[DFT (PBEsol)] Ru7B3 (P6_3mc): Allen–Dynes logarithmic average frequency = 19.3 meV, London penetration depth λ_L in the clean limit = 102 nm, coherence length ξ of the defect-free superconductor = 8 nm, superconducting gap anisotropy on the Fermi surface = 11 %, λ⟨ω²⟩ = 649 meV²